Calculated properties

CuGaSeS in I212121 by r²SCAN => ⟨V_Bader⟩(Cu) 14.4 Å3, ⟨V_Bader⟩(Ga) 13.6 Å3, ⟨V_Bader⟩(Se) 27.9 Å3, ⟨V_Bader⟩(S) 24.6 Å3
Sr8P5I in I-4 by r2SCAN+rVV10 => ⟨V_Bader⟩(Sr) 20.2 Å3, ⟨V_Bader⟩(P) 40.7 Å3, ⟨V_Bader⟩(I) 43.7 Å3
HfTi2Ru3 in P4/mmm by r²SCAN => ⟨V_Bader⟩(Hf) 12.4 Å3, ⟨V_Bader⟩(Ti) 9.3 Å3, ⟨V_Bader⟩(Ru) 20.1 Å3
BaAg4Au8 in I4/mmm by r²SCAN => ⟨V_Bader⟩(Ba) 23.7 Å3, ⟨V_Bader⟩(Ag) 16.2 Å3, ⟨V_Bader⟩(Au) 20.9 Å3
RhPt3Al4 in R3 by r²SCAN => ⟨V_Bader⟩(Rh) 21.7 Å3, ⟨V_Bader⟩(Pt) 24.1 Å3, ⟨V_Bader⟩(Al) 5.2 Å3
H14SiC4N2F6 in P-1 by r2SCAN+rVV10 => ⟨V_Bader⟩(N) 11.3 Å3, ⟨V_Bader⟩(H) 4.7 Å3, ⟨V_Bader⟩(Si) 2.3 Å3, ⟨V_Bader⟩(C) 8.0 Å3, ⟨V_Bader⟩(F) 14.4 Å3
AgCrO4 in P21/c by r2SCAN+rVV10 => ⟨V_Bader⟩(Ag) 14.7 Å3, ⟨V_Bader⟩(Cr) 7.2 Å3, ⟨V_Bader⟩(O) 14.3 Å3
Ba2HfNbN4 in P4mm by r²SCAN => ⟨V_Bader⟩(Ba) 25.7 Å3, ⟨V_Bader⟩(Hf) 11.7 Å3, ⟨V_Bader⟩(Nb) 11.5 Å3, ⟨V_Bader⟩(N) 16.3 Å3
AcNiGa2 in Cmmm by r²SCAN => ⟨V_Bader⟩(Ac) 25.6 Å3, ⟨V_Bader⟩(Ni) 16.5 Å3, ⟨V_Bader⟩(Ga) 21.2 Å3
L12 ZrAl3 in Pm-3m by r²SCAN => ⟨V_Bader⟩(Zr) 16.5 Å3, ⟨V_Bader⟩(Al) 17.2 Å3
Y2CuZn in Fm-3m by r²SCAN => ⟨V_Bader⟩(Y) 17.1 Å3, ⟨V_Bader⟩(Cu) 25.9 Å3, ⟨V_Bader⟩(Zn) 26.8 Å3
Mg10ZnIn6 in P-31m by r²SCAN => ⟨V_Bader⟩(Mg) 8.4 Å3, ⟨V_Bader⟩(Zn) 34.6 Å3, ⟨V_Bader⟩(In) 44.8 Å3
C4H6NiO6 in P2_1/c by r2SCAN+U+rVV10 => ⟨V_Bader⟩(Ni) 8.8 Å3, ⟨V_Bader⟩(H) 4.2 Å3, ⟨V_Bader⟩(C) 6.3 Å3, ⟨V_Bader⟩(O) 14.4 Å3
Fr2B12H12 in Fm-3 by r²SCAN => ⟨V_Bader⟩(Fr) 42.3 Å3, ⟨V_Bader⟩(B) 6.7 Å3, ⟨V_Bader⟩(H) 11.8 Å3
Co4NiIr4 in I4/mmm by r²SCAN => ⟨V_Bader⟩(Co) 10.1 Å3, ⟨V_Bader⟩(Ni) 9.8 Å3, ⟨V_Bader⟩(Ir) 15.4 Å3
K2CdPH in P2_1/m by r²SCAN => ⟨V_Bader⟩(K) 22.8 Å3, ⟨V_Bader⟩(Cd) 21.6 Å3, ⟨V_Bader⟩(P) 37.1 Å3, ⟨V_Bader⟩(H) 16.7 Å3
LaNiAs in I4_1md by r²SCAN => ⟨V_Bader⟩(La) 21.5 Å3, ⟨V_Bader⟩(Ni) 16.6 Å3, ⟨V_Bader⟩(As) 23.4 Å3
B2 ErSb by r2SCAN+rVV10 => ⟨V_Bader⟩(Er) 17.8 Å3, ⟨V_Bader⟩(Sb) 34.5 Å3
Ca4IrGa in C2/c by r²SCAN => ⟨V_Bader⟩(Ca) 17.8 Å3, ⟨V_Bader⟩(Ir) 38.6 Å3, ⟨V_Bader⟩(Ga) 60.0 Å3
Ba7Sr2 in P-31m by r²SCAN => ⟨V_Bader⟩(Ba) 63.4 Å3, ⟨V_Bader⟩(Sr) 73.9 Å3
Mn3VO8 in Cmc21 by r2SCAN+U => ⟨V_Bader⟩(Mn) 6.7 Å3, ⟨V_Bader⟩(V) 6.9 Å3, ⟨V_Bader⟩(O) 12.0 Å3
CaNb6Sn6 in P6/mmm by r²SCAN => ⟨V_Bader⟩(Ca) 13.7 Å3, ⟨V_Bader⟩(Nb) 17.7 Å3, ⟨V_Bader⟩(Sn) 27.0 Å3
Hf2PtCu in P2_1/m by r²SCAN => ⟨V_Bader⟩(Hf) 14.1 Å3, ⟨V_Bader⟩(Pt) 25.9 Å3, ⟨V_Bader⟩(Cu) 17.2 Å3
ScMgNiPt in F-43m by r²SCAN => ⟨V_Bader⟩(Sc) 10.1 Å3, ⟨V_Bader⟩(Mg) 5.4 Å3, ⟨V_Bader⟩(Ni) 18.6 Å3, ⟨V_Bader⟩(Pt) 28.8 Å3